Crystal	Symmetry	Case	Method	Surface energy [J/m^2]
V3Ru4Si	R-3m, #166	(10-10) surface	r2SCAN	2.6
YMg8Cu4	I4/mmm, #139	(211) surface	r2SCAN	1.0
NbZn2Ga	P4/mmm, #123	(110) surface	r²SCAN+rVV10	2.2
Rb3ScV2O8	P-3m1, #164	(01-12) surface	r2SCAN	0.5